Computed values

compound  space group  functional  ΔHf [eV atom⁻¹]
Y₆IrCl₁₀  P1̄, #2  r2SCAN+rVV10  -2.27
Y4Pd2O  P21/m  DFT (r2SCAN)  -1.40